r²SCAN+rVV10, harmonic run on Cs2K2CdP2 in R-3m, element: K finished: r2SCAN+vdW rms vibrational amplitude of K per Cartesian direction at 298 K = 0.191 angstrom